First-principles data

LiTcO4·3H2O (P63mc) by r²SCAN -> r²SCAN energy gap without spin-orbit interaction 3.93 eV
ordered Rb0.6Li0.4F (I4/mmm) by r²SCAN -> r²SCAN energy gap without spin-orbit interaction 6.96 eV
C10H20CdN10O10 (P-1) by r²SCAN -> r²SCAN energy gap without spin-orbit interaction 3.58 eV
C6H15Cl3N3P3 (P-1) by r²SCAN -> r²SCAN energy gap without spin-orbit interaction 3.40 eV
C12H36AgBiI12N4 (P-1) by r²SCAN -> r²SCAN energy gap without spin-orbit interaction 2.47 eV
O6P2Sr (P-1) by r²SCAN -> r²SCAN energy gap without spin-orbit interaction 6.07 eV; vs lab value: O6P2Sr (amorphous): optical gap 6.8 eV (VUV transmission edge)
BeCaO6Si2 (C2/c) by r²SCAN -> r²SCAN energy gap without spin-orbit interaction 5.65 eV
Cl6Mg2Zn (P-31m) by r²SCAN -> r²SCAN energy gap without spin-orbit interaction 5.42 eV